DFT results

Compound, Symmetry, Case, Functional, Remark, Formation energy [eV]
NbPt12Al3, P4/mmm, "neutral Al vacancy (site 1 of 2), 32-atom cell, from the pure elements", DFT-HSE06, doubtful: it includes the strain energy of another functional's geometry, 4.25
Sn4PtS2Se8, "P3m1, No. 156", "Sn_{S}^0 (next to 3 Pt), 45-atom supercell, elemental reference states", MACE-MPA-0 (machine-learned potential), doubtful: it includes the strain energy of another functional's geometry, -0.13
Ca3Mg2Au3, "P-31m, No. 162", "v_{Ca}^0, 48-atom supercell, elemental reference states", DFT (LDA), doubtful: it includes the strain energy of another functional's geometry, 2.98
InGa2Al3P6, "P3m1, No. 156", "v_{Ga}^0 (site 2 of 2), 48-atom supercell, elemental reference states", DFT-r2SCAN, -, 4.60
Co2PdAl3, P4/mmm, "neutral Pd vacancy, 24-atom cell, from the pure elements", rVV10, -, 1.69
IrO3, "R-3c, No. 167", "v_{O}^0, 32-atom supercell, O-rich conditions", SevenNet-0 (machine-learned potential), -, 0.57
TaRu6Al5, "Cmmm, No. 65", "v_{Ru}^0 (next to 7 Al, 6 Ru and 1 Ta), 36-atom supercell, elemental reference states", MACE-MPA-0 (machine-learned potential), -, 1.77
CoNiGe4, "Fmmm, No. 69", "v_{Ni}^0, 24-atom supercell, elemental reference states", DFT-HSE06, doubtful: it includes the strain energy of another functional's geometry, 0.93
BiSbTe, "Pnma, No. 62", "v_{Bi}^0, 24-atom supercell, elemental reference states", SCAN, doubtful: it includes the strain energy of another functional's geometry, 1.17
RbTlS5, "Cm, No. 8", "v_{Tl}^0, 28-atom supercell, elemental reference states", DFT-HSE06, -, 1.49
Sr2CuNi3Sb4, "P-4m2, No. 115", "v_{Ni}^0 (5-fold site), 30-atom supercell, elemental reference states", DFT-r2SCAN, -, 0.45
MgCuAs, "Pnma, No. 62", "v_{Mg}^0 (9-fold site), 48-atom supercell, elemental reference states", MS0, doubtful: it includes the strain energy of another functional's geometry, 0.97
SrCaAl4O8, "Imm2, No. 44", "Al_{i}^0, 42-atom supercell, elemental reference states", DFT-r2SCAN, -, 4.31
Cd5Se3Te2, I-4m2, "neutral Se vacancy (site 2 of 2), 30-atom cell, from the pure elements", DFT-r2SCAN, doubtful: it includes the strain energy of another functional's geometry, 2.81
Ba2NbN3, "C2/c, No. 15", "v_{N}^0 (site 2 of 4), 24-atom supercell, elemental reference states", MACE-MPA-0 (machine-learned potential), -, 3.12
SrBe2P2, I4/mmm, "neutral P vacancy, 25-atom cell, from the pure elements", DFT-HSE06, doubtful: it includes the strain energy of another functional's geometry, 3.61